formula, space group, case, functional, remark, result
alpha-quartz SiO2, -, "hydrogen–zirconium complex (H(i)–Zr(Si)), net spin 1 μB at charge 0 and 0 μB at charge -1, in a metastable form at charge 0", r²SCAN, one charge is never the lowest (negative U); one vibration describes it poorly; such values missed their lab check, "electron–phonon coupling strength (Huang–Rhys factor) in charge state 0, from the geometry of charge state -1 56; ħΩ (charge 0, 0/-1 configuration coordinate) 30 meV; electron–phonon coupling strength (Huang–Rhys factor) in charge state -1, from the geometry of charge state 0 47; ħΩ (charge -1, 0/-1 configuration coordinate) 56 meV; PL FWHM (0 K, hole capture, initial charge -1) 0.63 eV"
outward diffusion of N at the ferromagnetic Ni(111) surface, -, "2.1 N atoms/nm², from its most stable site up to 2.15 Å deep to that on the surface", RPBE + harmonic transition-state theory on rescaled rev-vdW-DF2 geometries and vibrations, the same calculation in rev-vdW-DF2 missed its lab check, log10 k (k in s⁻¹) at 200 °C 7.9; log10 k (k in s⁻¹) at 300 °C 8.8; log10 k (k in s⁻¹) at 400 °C 9.5
CoSi, P213, "B bound to the Co vacancy, B next to 3 Co and 4 Si, including the vacancy's formation, B taken from B2H6 with release of H2, removed Co referred to the pure element", r²SCAN, not checked against measurements, solution energy E_sol excluding zero-point energy 3.91 eV; ZPE-corrected solution energy 3.55 eV
amorphous In-Ga-Zn oxide (In:Ga:Zn = 10:1:1), -, "In atom (neighbours O at 2.12, 2.14, 2.15, 2.18, 2.30 and 2.33 Å; nearest metal Zn at 2.93 Å; 3.96 Å from the defect) at an O vacancy (charge +2; the missing O was bonded to 4 In; nearest metals In at 2.1 Å, In at 2.2 Å, In at 2.5 Å, In at 2.7 Å and In at 3.0 Å)", r²SCAN, "not checked against measurements; a learned potential made the glass; includes a lasting rearrangement of the glass; without the cell's charged background, about 0.2 eV higher per unit of positive charge; with the core hole its sign may differ", "In 1s binding energy shift in the initial-state approximation, relative to the In mean in the pristine film -0.23 eV; change in the atom's initial-state In 1s binding energy on introducing the defect -0.33 eV"
amorphous indium gallium zinc oxide with an atomic ratio of In:Ga:Zn = 2:1:2, -, "O atom (bonded to 2 In and 1 Zn; 3.22 Å from the defect) at an O vacancy (charge +2; the missing O was bonded to 1 In, 1 Ga and 2 Zn; nearest metals Ga at 2.1 Å, Zn at 2.4 Å, In at 2.6 Å, Zn at 2.8 Å and In at 3.1 Å)", LAK on r²SCAN geometries, such values missed their lab check; a learned potential made the glass; includes a lasting rearrangement of the glass, ¹⁷O NMR quadrupolar coupling parameter C_Q 3.65 MHz
the reaction SiH2I2* → SiH2I* + I* on Si-terminated CoSi2(111) precovered with 9.0 Cl per nm², -, 1.12 nm² cell, optB88-vdW//rev-vdW-DF2, "the same calculation in rev-vdW-DF2 missed its lab check on clean surfaces' barriers; the surface itself rearranges; the layer rearranges into a higher form than its reference, and a lower one may exist; may include a further rebuilding of the surface; only an estimate, as no saddle converged", activation energy of the reverse reaction from the separately adsorbed products 1.28 eV
rhombohedral BaTiO3, -, ruthenium in an interstitial position (Ru(i)), r²SCAN, -, "Q_Bader(Ru), q = 0 0.49 e"
a shorted capacitor of polar (Pca21) Hf0.5Zr0.5O2 (001) between Ta-ended TaN(111) electrodes, -, "8 cation planes thick, ordered alloy, rock-salt TaN strained to fit the film, abrupt single-domain model, polarization counted from cubic fluorite, with 1/2 O removed and 1/2 F added for each outermost cation at its top interface, polarized toward the top interface, at the interface that the polarization points toward", r²SCAN+rVV10, not checked against measurements; an electrode reconstructed, areal density of O(film)–Ta(electrode) contacts 3.8 per nm²; minimum distance between O in the film and Ta in the electrode 2.05 Å; average O(film)–Ta(electrode) contact distance 2.07 Å; areal density of F(film)–Ta(electrode) contacts 3.8 per nm²; minimum distance between F in the film and Ta in the electrode 2.22 Å; average F(film)–Ta(electrode) contact distance 2.26 Å
C, Fd-3m, "O on C's site next to S on C's site, in its lowest form at each charge", r²SCAN, -, "transition level ε(2+/1+) measured from the VBM 0.65 eV; pressure coefficient of ε(+2/+1) − E_V 7 meV/GPa; pressure dependence of the (+2/+1) level depth below E_C, d(E_C − E_T)/dP -2 meV/GPa"
"H_i defect in amorphous In-Si oxide, cation ratio In:Si = 5:1", -, mean over sites, r²SCAN, "a learned potential made the glass; not checked against measurements; leaves out levels buried in the valence band, so may be too shallow; some of its traps are shallow in r2SCAN, and may ionise in a larger cell", "E_KS − E_CBM of the filled defect level, charge -1, hydroxyl plus two trapped electrons -0.20 eV"
short-circuited Zr(0001)/Hf0.5Zr0.5O2(001)/Zr(0001) capacitor with a polar Pca2_1 film, -, "8 cation planes thick, ordered alloy, hcp Zr strained to fit the film, abrupt single-domain model, polarization counted from cubic fluorite, polarized from bottom to top, with one O moved from the film's outermost layer into the electrode at the bottom interface, one per 79 Å², neutral cell", PBEsol on r²SCAN+rVV10 geometries, the same calculation in r2SCAN+rVV10 missed its lab check; the electrode is strained by up to 6.6%; an electrode reconstructed, reaction energy for oxygen transfer from the film into the electrode -0.17 eV
the reaction Ir(Me-amd)(CO)2* → Ir(CH3NC(CH3)NCH2)(CO)2* + H* on Ir(111) precovered with 1.9 Me-amd per nm², -, "1.61 nm² cell, Me-amd: N,N'-dimethylacetamidinate", harmonic transition-state theory on r²SCAN+rVV10//rev-vdW-DF2, "the same calculation in rev-vdW-DF2 missed its lab check on clean surfaces' barriers; may be too fast, as any rise to the separated fragments isn't counted", "200 °C forward rate constant, log10(k/s⁻¹) 7.6; 300 °C forward rate constant, log10(k/s⁻¹) 8.5; 400 °C forward rate constant, log10(k/s⁻¹) 9.1; log10 of the reactive sticking probability at 300 °C, assuming no blocking by the layer 0.0"